DFT-r2SCAN gives monoclinic Na$_3$ZnF$_6$ (C2/m, monoclinic) a Debye temperature Θ$_D$ from the average sound velocity of 329.2 K.
DFT-PBEsol gives orthorhombic Sc$_4$As$_3$S (Cmmm, orthorhombic) a Debye temperature Θ$_D$ from the average sound velocity of 450.4 K.
DFT-HSE06 gives tetragonal Mg$_2$GeO$_4$ (I$\bar{4}$2m, tetragonal) a Debye temperature Θ$_D$ from the average sound velocity of 445.5 K.
DFT-HSE06 predicts that triclinic Ba$_2$AlGa$_3$O$_8$ (P1, triclinic) has a Debye temperature Θ$_D$ from the average sound velocity of 370.3 K.
DFT-PBEsol gives trigonal Na$_2$CdS$_2$ (P3m1, trigonal) a Debye temperature Θ$_D$ from the average sound velocity of 259.3 K.
DFT-PBEsol predicts that tetragonal Ba$_3$Ga$_2$O$_6$ (I4/mmm, tetragonal) has a Debye temperature Θ$_D$ from the average sound velocity of 367.1 K.
DFT-PBEsol gives tetragonal HfTiMoAg (P4mm, tetragonal) a Debye temperature Θ$_D$ from the average sound velocity of 271.6 K.
DFT-PBEsol predicts that monoclinic K$_3$PSe$_3$S (Cm, monoclinic) has a Debye temperature Θ$_D$ from the average sound velocity of 138.0 K.
DFT-HSE06 gives tetragonal NbAuAl$_2$ (P4/mmm, tetragonal) a Debye temperature Θ$_D$ from the average sound velocity of 385.4 K.
PET-OMat-S (machine-learned potential) predicts that monoclinic Ca$_4$TeSBr$_2$ (P2/m, monoclinic) has a Debye temperature Θ$_D$ from the average sound velocity of 246.3 K.
rev-vdW-DF2 predicts that triclinic HgAsAlSeTe3 (P1) has a Debye temperature Θ$_D$ from the average sound velocity of 143.3 K.
DFT-PBEsol predicts that Zr2MoIn (P4/mmm) has a Debye temperature Θ$_D$ from the average sound velocity of 295.2 K.
DFT-PBEsol predicts that monoclinic LaThN$_2$I (P2$_1$/m, monoclinic) has a Debye temperature Θ$_D$ from the average sound velocity of 181.9 K.
DFT-PBEsol predicts that orthorhombic Ti$_3$Ir$_2$NiGa$_2$Al (Amm2, orthorhombic) has a Debye temperature Θ$_D$ from the average sound velocity of 422.0 K.
PET-OMAD-S (machine-learned potential) predicts that monoclinic Pb$_3$S$_2$BrCl (Cm, monoclinic) has a Debye temperature Θ$_D$ from the average sound velocity of 125.8 K.
DFT-PBEsol predicts that Co3Ga2Ge2 (Immm) has a Debye temperature Θ$_D$ from the average sound velocity of 416.0 K.